Simulation summary

Compound; Theory; Height of Hf above the clean surface's top atoms [Å]; Displacement of Hf from the lattice site [Å]; Distance from Hf to the nearest Mo [Å]; Bader charge of Hf [e]; Largest displacement of a host atom [Å]
Hf in place of one Mo atom 5.2 Å below the Mo(111) surface; rev-vdW-DF2; -5.14; 0.06; 2.70; 0.99; 0.08